Calculated properties

| Crystal | Space group | Functional | Remark | Result |
|---|---|---|---|---|
| Sr₂NiSbO₆ | No. 225 | r²SCAN | - | density 6.251 g cm⁻³; mean NN distance 2.105 Å; lattice parameter a 7.830 Å; avg. distance from Sr to its 12 NNs 2.768 Å |
| PuZnPd | No. 74 | GGA-PBEsol | - | density 12.89 g cm⁻³; mean NN distance 2.774 Å; lattice parameter a 5.202 Å; lattice constant b 5.522 Å; lattice constant c 7.459 Å; avg. distance from Zn to its 6 NNs 2.640 Å |
| Pb₄Cd₃TeS₂Se₄ | No. 8 | GGA-PBEsol | - | density 7.539 g cm⁻³; mean NN distance 2.783 Å; lattice parameter a 13.17 Å; lattice constant b 5.924 Å; lattice constant c 9.600 Å; β angle of the conventional unit cell 100.2 deg |
| Ba6SbAsCl2Br4 | I4/mmm | HSE06 | - | density 3.985 g cm⁻³; mean NN distance 3.289 Å; lattice parameter a 9.358 Å; lattice constant c 13.43 Å; avg. distance from As to its 6 NNs 3.261 Å; avg. distance from Sb to its 6 NNs 3.388 Å |
| Lu3Sb3TeO12 | P1 | HSE06+D3 | - | density 7.827 g cm⁻³; mean NN distance 2.004 Å; lattice parameter a 6.376 Å; lattice constant b 6.508 Å; lattice constant c 6.585 Å; avg. distance from Sb to its 3 NNs 2.058 Å |
| Sr₄In₂Au₆SnGe₇ | No. 121 | r²SCAN | - | density 8.806 g cm⁻³; mean NN distance 2.771 Å; avg. distance from Sn to its 4 NNs 2.775 Å; avg. distance from Ge to its 4 NNs 2.693 Å |
| Al2SnI4Br2 | P1 | HSE06+D3 | - | density 3.791 g cm⁻³; mean NN distance 2.539 Å; lattice parameter a 7.211 Å; lattice constant b 7.222 Å; lattice constant c 8.909 Å; average I nearest-neighbor distance 2.620 Å |
| Fe₄CoNiSn₆ | No. 71 | GGA-PBEsol | - | density 8.671 g cm⁻³; mean NN distance 2.568 Å; lattice parameter a 5.129 Å; lattice constant b 8.561 Å; lattice constant c 9.188 Å; avg. distance from Co to its 10 NNs 2.617 Å |
| Mo₃VTe₂Se₆ | No. 6 | r2SCAN+D3(BJ) | - | density 6.913 g cm⁻³; mean NN distance 2.541 Å; lattice parameter a 5.845 Å; lattice constant b 3.368 Å; lattice constant c 13.03 Å; β angle of the conventional unit cell 90.04 deg |
| Sr4Li3AgTe4F4 | I-42m | HSE06 | - | density 4.951 g cm⁻³; mean NN distance 2.642 Å; lattice parameter a 6.110 Å; lattice constant c 19.15 Å; avg. distance from Li to its 8 NNs 2.915 Å; avg. distance from Ag to its 8 NNs 2.946 Å |
| Sc₄SiGeO₁₀ | No. 119 | r²SCAN | - | density 3.554 g cm⁻³; mean NN distance 1.849 Å; lattice parameter a 5.671 Å; lattice constant c 12.80 Å; avg. distance from Si to its 4 NNs 1.644 Å; avg. distance from Ge to its 4 NNs 1.743 Å |
| CuAl2-type In₂Cu | No. 140 | r²SCAN | - | density 8.287 g cm⁻³; mean NN distance 2.771 Å; lattice parameter a 6.623 Å; lattice constant c 5.357 Å; avg. distance from In to its 15 NNs 3.226 Å |
| Mo₄Se₂STe₅ | No. 8 | r2SCAN+rVV10 | - | density 7.130 g cm⁻³; mean NN distance 2.586 Å; lattice parameter a 28.18 Å; lattice constant b 3.436 Å; lattice constant c 5.950 Å; β angle of the conventional unit cell 101.6 deg |
| V₂Co₅Ni | No. 139 | r²SCAN | doubtful | density 8.716 g cm⁻³; mean NN distance 2.481 Å; lattice parameter a 4.961 Å; lattice constant c 7.047 Å; avg. distance from Co to its 12 NNs 2.484 Å; avg. distance from Ni to its 12 NNs 2.484 Å |
| ZrTa₇Al₄C₄ | No. 8 | r²SCAN | - | density 10.77 g cm⁻³; mean NN distance 2.348 Å; lattice parameter a 28.54 Å; lattice constant b 3.100 Å; lattice constant c 5.376 Å; β angle of the conventional unit cell 100.8 deg |
| TaTiNb₄Ge₄ | No. 83 | r²SCAN | - | density 8.962 g cm⁻³; mean NN distance 2.598 Å; lattice parameter a 6.806 Å; lattice constant c 3.564 Å; avg. distance from Ti to its 4 NNs 2.623 Å; avg. distance from Ta to its 4 NNs 2.692 Å |